## SrCCl in C2/m
r2SCAN meta-GGA results
energy separation between the two highest valence bands: 0.65 eV

## Ga2Po5 in I4/m
r2SCAN+rVV10 results
energy separation between the two highest valence bands: 0.14 eV

## antifluorite Mg2Pb
r2SCAN meta-GGA results
energy separation between the two highest valence bands: 0.00 eV

## double perovskite Cs2NaScBr6
r2SCAN+rVV10 results
energy separation between the two highest valence bands: 0.00 eV

## Na4ZnP6O18·6H2O in P-1
r2SCAN meta-GGA results
energy separation between the two highest valence bands: 0.06 eV

## Na3Sc3TeS8 in R-3m
r2SCAN meta-GGA results
energy separation between the two highest valence bands: 0.86 eV

## Ba2PtO3 (barium platinum oxide) in Immm
r2SCAN meta-GGA results
energy separation between the two highest valence bands: 0.29 eV

## Rb3K2AgBr6 (rubidium potassium silver bromide) in C2/m
r2SCAN+rVV10 results
energy separation between the two highest valence bands: 0.00 eV

## K3IBr2 in P-3m1
r2SCAN+rVV10 results
energy separation between the two highest valence bands: 0.00 eV

## ordered KI0.375Br0.5Cl0.125 in R-3m
r2SCAN+rVV10 results
energy separation between the two highest valence bands: 0.00 eV

## TlBeBr3 in C2/m
r2SCAN+rVV10 results
energy separation between the two highest valence bands: 0.02 eV

## Cs3AcBi2Se6 in C2/m
r2SCAN+rVV10 results
energy separation between the two highest valence bands: 0.02 eV

## Sr2MoO5 (strontium molybdenum oxide) in P1
r2SCAN meta-GGA results
energy separation between the two highest valence bands: 0.00 eV

## Sn(SO4)2 in P21/c
r2SCAN meta-GGA results
energy separation between the two highest valence bands: 0.00 eV

## TlPbNdBr6 in P-31c
r2SCAN+rVV10 results
energy separation between the two highest valence bands: 0.15 eV

## Ba8Bi5F (barium bismuth fluoride) in I-4
r2SCAN+rVV10 results
energy separation between the two highest valence bands: 0.00 eV

## Ta3SeI7 in P63mc
r2SCAN+rVV10 results
energy separation between the two highest valence bands: 0.00 eV

## RbSrPO4 in P21/m
r2SCAN meta-GGA results
energy separation between the two highest valence bands: 0.00 eV

## α-Mg3Bi2
r2SCAN+rVV10 results
energy separation between the two highest valence bands: 0.22 eV

## FrNi2Se3 (francium nickel selenide) in R-3m
r2SCAN+rVV10 results
energy separation between the two highest valence bands: 0.00 eV

## Ba7H12At2 in P-6
r2SCAN meta-GGA results
energy separation between the two highest valence bands: 0.00 eV

## IrTlPbH6 (iridium thallium lead hydride) in P3m1
r2SCAN meta-GGA results
energy separation between the two highest valence bands: 0.38 eV

## Cs3Ca2PaTe6 (cesium calcium protactinium telluride) in C2/m
r2SCAN+rVV10 results
energy separation between the two highest valence bands: 0.00 eV

## LaSb3S6 in P21/m
r2SCAN+rVV10 results
energy separation between the two highest valence bands: 0.21 eV

## CaLa2TiO6 (calcium lanthanum titanium oxide) in R-3
r2SCAN meta-GGA results
energy separation between the two highest valence bands: 0.18 eV

## LiCaMgSiN3 in C2/m
r2SCAN meta-GGA results
energy separation between the two highest valence bands: 0.53 eV

## PrSbO4 in P21/c
r2SCAN meta-GGA results
energy separation between the two highest valence bands: 0.00 eV

## NaAcRuH6 (sodium actinium ruthenium hydride) in P3m1
r2SCAN meta-GGA results
energy separation between the two highest valence bands: 0.48 eV

## KCu4AsS4 in P21
r2SCAN meta-GGA results
energy separation between the two highest valence bands: 0.00 eV

## Ag2CuTaS4 (silver copper tantalum sulfide) in Pmn21
r2SCAN meta-GGA results
energy separation between the two highest valence bands: 0.28 eV

## Sr3ZnTa2O9 (strontium zinc tantalum oxide) in P-3m1
r2SCAN meta-GGA results
energy separation between the two highest valence bands: 0.00 eV

## LiNbO3-type ZnGeO3
r2SCAN meta-GGA results
energy separation between the two highest valence bands: 0.00 eV